Calculated properties

PBEsol+D3 predicts that Bi2O2Se (space group I4/mmm, No. 139) (biaxially strained by -3% in the (110) plane) has an E(ε) − E(0) of 19.76 meV atom⁻¹ and a mean in-plane stress σ∥ (positive = tensile) of -6.147 GPa. rigid-ion Morse (force field) gives ordered Mg0.5Zn0.5O (space group P-4m2, No. 115) (+2% strain applied along the [001] axis) an E(ε) − E(0) of 0.607 meV atom⁻¹ and a σ (uniaxial, tension positive) of 0.870 GPa. MACE-MPA-0+D3(BJ) (machine-learned potential) gives Co4P4SeS3 (space group R3, No. 146) ((10-10)-plane biaxial strain: +2.4%, cell clamped out of plane) an E(ε) − E(0) of 18.14 meV atom⁻¹ and a mean in-plane stress σ∥ (positive = tensile) of 8.499 GPa. GFN1-xTB (tight binding) predicts that Ti6O (space group P-31m, No. 162) (biaxially strained by -2% in the (11-20) plane) has an E(ε) − E(0) of 8.070 meV atom⁻¹ and a mean in-plane stress σ∥ (positive = tensile) of -5.085 GPa.